Calculated properties

crystal	space group	method	calculated smallest direct gap [eV]	volumetric mass density [g/cm³]	E_hull (compound itself excluded from the hull) [meV/atom]
SrB4S7	Pmn21	HSE06	3.87	3.07	23